Calculated properties

G0W0@ωB97X-D3(BJ)//ωB97X-D3(BJ) run on gaseous MgCp(NCO), name: (cyclopentadienyl)(isocyanato)magnesium (remark: not checked against measurements) finished: ionisation energy of occupied level 2, counted from the highest, degenerate levels grouped = 10.3 eV, ionisation energy of occupied level 3, counted from the highest, degenerate levels grouped = 13.6 eV, ionisation energy of occupied level 4, counted from the highest, degenerate levels grouped = 14.1 eV, ionisation energy of occupied level 5, counted from the highest, degenerate levels grouped = 14.3 eV, ionisation energy of occupied level 6, counted from the highest, degenerate levels grouped = 14.8 eV, ionisation energy of occupied level 7, counted from the highest, degenerate levels grouped = 15.3 eV
G0W0@ωB97X-D3(BJ)//ωB97X-D3(BJ) run on gaseous Bi(SH)3, name: tris(sulfanyl)bismuth (remark: not checked against measurements) finished: ionisation energy of occupied level 2, counted from the highest, degenerate levels grouped = 9.5 eV, ionisation energy of occupied level 3, counted from the highest, degenerate levels grouped = 9.9 eV, ionisation energy of occupied level 4, counted from the highest, degenerate levels grouped = 10.5 eV, ionisation energy of occupied level 5, counted from the highest, degenerate levels grouped = 11.2 eV, ionisation energy of occupied level 6, counted from the highest, degenerate levels grouped = 11.5 eV, ionisation energy of occupied level 7, counted from the highest, degenerate levels grouped = 13.5 eV
G0W0@ωB97X-D3(BJ)//ωB97X-D3(BJ) run on gaseous AlH3(CO), name: carbonyltrihydridoaluminium (remark: not checked against measurements) finished: ionisation energy of occupied level 2, counted from the highest, degenerate levels grouped = 13.4 eV, ionisation energy of occupied level 3, counted from the highest, degenerate levels grouped = 17.4 eV, ionisation energy of occupied level 4, counted from the highest, degenerate levels grouped = 18.3 eV, ionisation energy of occupied level 5, counted from the highest, degenerate levels grouped = 21.1 eV, ionisation energy of occupied level 6, counted from the highest, degenerate levels grouped = 37.4 eV
G0W0@ωB97X-D3(BJ)//ωB97X-D3(BJ) run on gaseous Ga(OH), name: hydroxogallium (remark: not checked against measurements) finished: ionisation energy of occupied level 2, counted from the highest, degenerate levels grouped = 11.3 eV, ionisation energy of occupied level 3, counted from the highest, degenerate levels grouped = 12.4 eV, ionisation energy of occupied level 4, counted from the highest, degenerate levels grouped = 16.6 eV, ionisation energy of occupied level 5, counted from the highest, degenerate levels grouped = 26.2 eV, ionisation energy of occupied level 6, counted from the highest, degenerate levels grouped = 29.9 eV
G0W0@ωB97X-D3(BJ)//ωB97X-D3(BJ) run on gaseous SbO2F, name: fluorodioxoantimony (remark: not checked against measurements) finished: ionisation energy of occupied level 2, counted from the highest, degenerate levels grouped = 12.7 eV, ionisation energy of occupied level 3, counted from the highest, degenerate levels grouped = 13.4 eV, ionisation energy of occupied level 4, counted from the highest, degenerate levels grouped = 13.8 eV, ionisation energy of occupied level 5, counted from the highest, degenerate levels grouped = 15.9 eV, ionisation energy of occupied level 6, counted from the highest, degenerate levels grouped = 16.3 eV, ionisation energy of occupied level 7, counted from the highest, degenerate levels grouped = 19.2 eV
G0W0@ωB97X-D3(BJ)//ωB97X-D3(BJ) run on gaseous InH2F, name: fluorodihydridoindium (remark: not checked against measurements) finished: ionisation energy of occupied level 2, counted from the highest, degenerate levels grouped = 12.7 eV, ionisation energy of occupied level 3, counted from the highest, degenerate levels grouped = 13.1 eV, ionisation energy of occupied level 4, counted from the highest, degenerate levels grouped = 13.3 eV, ionisation energy of occupied level 5, counted from the highest, degenerate levels grouped = 15.4 eV, ionisation energy of occupied level 6, counted from the highest, degenerate levels grouped = 25.5 eV, ionisation energy of occupied level 7, counted from the highest, degenerate levels grouped = 34.1 eV
G0W0@ωB97X-D3(BJ)//ωB97X-D3(BJ) run on gaseous GaMeBr2, name: dibromo(methyl)gallium (remark: not checked against measurements) finished: ionisation energy of occupied level 2, counted from the highest, degenerate levels grouped = 10.6 eV, ionisation energy of occupied level 3, counted from the highest, degenerate levels grouped = 10.8 eV, ionisation energy of occupied level 4, counted from the highest, degenerate levels grouped = 11.3 eV, ionisation energy of occupied level 5, counted from the highest, degenerate levels grouped = 12.0 eV, ionisation energy of occupied level 6, counted from the highest, degenerate levels grouped = 14.9 eV, ionisation energy of occupied level 7, counted from the highest, degenerate levels grouped = 15.1 eV
G0W0@ωB97X-D3(BJ)//ωB97X-D3(BJ) run on gaseous GaH2(NMe2), name: (dimethylamido)dihydridogallium (remark: not checked against measurements) finished: ionisation energy of occupied level 2, counted from the highest, degenerate levels grouped = 11.1 eV, ionisation energy of occupied level 3, counted from the highest, degenerate levels grouped = 11.5 eV, ionisation energy of occupied level 4, counted from the highest, degenerate levels grouped = 13.2 eV, ionisation energy of occupied level 5, counted from the highest, degenerate levels grouped = 13.9 eV, ionisation energy of occupied level 6, counted from the highest, degenerate levels grouped = 14.3 eV, ionisation energy of occupied level 7, counted from the highest, degenerate levels grouped = 15.2 eV